Calculated properties

Crystal  Case  Theory  Result
protolytic ligand substitution of TaI$_{5}$(g) with HN(CH$_{3}$)$_{2}$(g) that produces Ta(N(CH$_{3}$)$_{2}$)I4(g) and releases HI(g)  -  ωB97X-D3(BJ)  TS entropy at 298 K and 1 bar relative to separated reactants (singlet pathway, step 2 of 2) -169.9 J/(mol K); ΔZPE‡ relative to separated reactants (singlet path, step 2 of 2) -11.4 kJ mol⁻¹
gas-phase protolysis Co(EtCp)2 + HI → Co(EtCp)I + EtCpH  EtCpH: 1-ethylcyclopentadiene  ωB97X-D3(BJ)  transition-state entropy at 298 K and 1 bar (relative to the separated reactants, doublet path, step 1 of 2) -153.6 J/(mol K); zero-point contribution to the transition-state enthalpy (relative to the separated reactants, doublet path, step 1 of 2) 3.4 kJ/mol
gas-phase oxygen transfer Cu(hfac) + N2O → CuO(hfac) + N2  hfac: hexafluoroacetylacetonate  ωB97X-D3(BJ)  S(TS) − S(reactants) at 298 K and 1 bar, triplet path, step 2 of 2, reactants at infinite separation -133.8 J/(mol K); zero-point part of the transition-state enthalpy, triplet route, step 2 of 2, relative to infinitely separated reactants -7.3 kJ mol⁻¹
gas-phase oxidative addition Ir(Me-amd)(CO) + H2 → IrH2(Me-amd)(CO)  Me-amd: N,N'-dimethylacetamidinate  ωB97X-D3(BJ)  TS entropy at 298 K and 1 bar relative to separated reactants (singlet pathway, step 2 of 2) -119.4 J/(mol K); ΔZPE‡ relative to separated reactants (singlet path, step 2 of 2) 15.9 kJ mol⁻¹